{"formula": "monoclinic hafnium dioxide", "sg": "#14", "case": "Ca_Hf–v_O, defect charge -2, O site with CN = 3, host d(O–Hf) = 2.04–2.14 Å", "xc": "r²SCAN", "remark": "the vacancy's electrons may be shared out unevenly", "Bader charge of one O atom 2.9 Å from the defect center [e]": -1.32, "O Bader charge (mean of 2 atoms, 3.1 Å from defect centre) [e]": -1.31, "Bader charge of one O atom 3.2 Å from the defect center [e]": -1.35, "O Bader charge (mean of 2 atoms, 3.3 Å from defect centre) [e]": -1.36, "Bader charge of one O atom 3.5 Å from the defect center [e]": -1.38, "Bader charge of one Hf atom 3.8 Å from the defect center [e]": 2.64}